With PBEsol, we obtain for RuIr2TaO8 (Cmm2) a theoretical band gap of 0.0 eV.

With LDA, we obtain for RhBi2 (P21/c) (+3% biaxial strain in the (001) plane, other dimensions held) a theoretical band gap of 0.0 eV. In the lab, unstrained RhBi2 (phase not stated) shows a band gap of 0 eV (a metal, no gap).

Calculations on rhombohedral ScAlN$_{2}$ (No. 166) with mBJ yield a theoretical band gap of 1.8 eV.

Calculations on orthorhombic K$_{2}$YTe$_{2}$F (No. 65) with BLYP yield a theoretical band gap of 1.0 eV.

With PBEsol, we obtain for orthorhombic SrFe$_{2}$HfO$_{6}$ (No. 44) (remark: not the ground state) a theoretical band gap of 0.0 eV.

With PBE, we obtain for rock-salt AlN (uniaxial [111] strain of -1%) a theoretical band gap of 4.5 eV. Experimentally, unstrained AlN (hexagonal) has a band gap of 6.2 eV (300 K, direct).

Calculations on rhombohedral SICl (No. 148) with PBE0@PBE yield a theoretical band gap of 2.6 eV.

With PBE0, we obtain for SnSiO4 (Cmmm) a theoretical band gap of 4.8 eV.